atomic O on the Si-terminated hexagonal MoSi2(10-11) surface, the most weakly bound atom of an adsorbed layer of 5.6 O atoms/nm² (4 per cell), with the others left on the surface, most stable site by rev-vdW-DF2 -> height of O above the clean surface's top atoms 0.54 Å, distance from O to the nearest Si 1.72 Å, distance from O to the nearest other O of the layer 2.57 Å, Bader charge of O -1.51 e
O at a subsurface interstitial site of the Co/Si-terminated CoSi(100) surface, 8 O* per cell, areal density 10.3 nm⁻², weakest-binding one moved to its minimum-energy site 2.15–4.3 Å under the surface, other O* staying adsorbed by rev-vdW-DF2 -> height of O above the clean surface's top atoms -2.91 Å, distance from O to the nearest Si 1.73 Å, distance from O to the nearest Co 1.86 Å, distance from O to the nearest other O of the layer 4.32 Å, Bader charge of O -1.51 e
subsurface interstitial O under the Ni/Si-terminated NiSi(010) surface, axes b < a < c, the most weakly bound atom of an adsorbed layer of 5.2 O atoms/nm² (3 per cell), with the others left on the surface, most stable site 2.15 to 4.3 Å deep by rev-vdW-DF2 (remark: metastable, as a structure with a displaced host atom lies lower) -> height of O above the clean surface's top atoms -3.07 Å, distance from O to the nearest Si 1.71 Å, distance from O to the nearest Ni 2.02 Å, distance from O to the nearest other O of the layer 5.28 Å, Bader charge of O -1.50 e